Simulation summary

| compound | space group | experiment | functional | remark | formation energy [eV per atom] |
|---|---|---|---|---|---|
| Al2B2N3P | P-6m2 | - | optB88-vdW | - | 0.86 |
| La3Pt2 | R-3 | - | r2SCAN | - | -1.08 |
| ahrensite (iron orthosilicate) | - | formation enthalpy -1471 kJ/mol, or -2.1787 eV/atom (γ, 298 K) | PBEsol | - | -1.78 |
| spinel cadmium gallate | Fd-3m | formation enthalpy -1355 kJ/mol (298 K) | PBE | - | -1.61 |
| Ag2PbGeTe4 | Ama2 | - | optB88-vdW | doubtful: it includes the strain energy of another functional's geometry | -0.09 |
| HfZrN2 | C2 | - | rev-vdW-DF2 | doubtful: it includes the strain energy of another functional's geometry | -1.97 |
| CaPbZrHfO6 | I-4 | - | MACE-MPA-0+D3(BJ) (machine-learned potential) | - | -3.11 |
| MoTiN2 | P-6m2 | - | PET-MAD-S 1.6 (machine-learned potential) | - | -1.15 |